transition-state theory on r²SCAN+rVV10 predicts that bis(ethylcyclopentadienyl)ruthenium adsorbed on a full inhibitor layer of diethyl sulfide (bound by Et2S → C2H5S* + C2H5*; 2.5 per nm²), less one molecule per cell, on pristine Ru(0001) (A = 1.57 nm², P = 10 Pa) (remark: not checked against measurements; the inhibitors move aside, over an unknown barrier; with estimated vibrations) has a log10 of the equilibrium fractional coverage by the intact molecule, ignoring reactions (250 °C) of -2.2. transition-state theory on rev-vdW-DF2//r²SCAN+rVV10 predicts that MoO2Cl2 adsorbed on a full inhibitor layer of bis(dimethylamino)dimethylsilane (bound by SiMe2(NMe2)2 + H* → SiC4H12N* + C2H7N; 2.1 per nm²) on amorphous SiO2 surface bearing 4.1 OH groups per nm² (A = 1.45 nm², P = 10 Pa) (remark: not checked against measurements; one patch of a glass that a learned potential made; the slab has a lower form; with estimated vibrations) has a log10 of the equilibrium fractional coverage by the intact molecule, ignoring reactions (400 °C) of -8.1. transition-state theory on r²SCAN+rVV10 gives dichlorobis(cyclopentadienyl)hafnium adsorbed on a full inhibitor layer of acetylacetone (enol) (bound by Hacac → C5H7O2* + ½ H2; 2.7 per nm²) on pristine W(110) (A = 1.48 nm², P = 10 Pa) (remark: not checked against measurements; with estimated vibrations) a log10 of the equilibrium fractional coverage by the intact molecule, ignoring reactions (250 °C) of -9.5. transition-state theory on r²SCAN+rVV10 gives MoO2Cl2 adsorbed on a full inhibitor layer of butylamine (bound by BuNH2 → C4H11N*; 1.7 per nm²), less one molecule per cell, on a-Si3N4 slab terminated by NH2 (4.3 nm⁻²) and NH (4.3 nm⁻²) (A = 1.16 nm², P = 10 Pa) (remark: not checked against measurements; one patch of a glass that a learned potential made; the slab has a lower form; with estimated vibrations) a log10 of the equilibrium fractional coverage by the intact molecule, ignoring reactions (400 °C) of -1.6. transition-state theory on ωB97M-V//r²SCAN+rVV10 predicts that hexanethiol adsorbed on amorphous HfO2 surface bearing 6.7 OH groups per nm² (A = 1.19 nm², P = 10 Pa) (remark: not checked against measurements; one patch of a glass that a learned potential made) has a log10 of the equilibrium fractional coverage by the intact molecule, ignoring reactions (250 °C) of -2.0.